Calculated properties

Calculations on CuPt-ordered In2AsSb (space group R3m) with PET-OMAD-S (machine-learned potential) yield a volume of 31.4 Å³ per atom.